- orthorhombic Ba4OS3 (Pmm2, no. 25): r2SCAN+rVV10 (remark: has imaginary modes; without LO-TO splitting) top optical phonon 270 cm-1
- orthorhombic CdAsP (I2_12_12_1, no. 24): r2SCAN + SOC (remark: The undoped crystal's own electrons and holes change the coefficient by 10 μV/K or more up to 10¹⁸ per cm³ at 900 K, and the second set's often at heavier doping and lower temperature too. Those values hang on the gap, and on giving electrons and holes the same relaxation time. r2SCAN usually makes a gap too narrow. HSE06 gives these bands a gap of 1.16 eV) undoped carriers of each sign (600 K) 1.3e+16 per cm³, undoped carriers of each sign (900 K) 3.8e+17 per cm³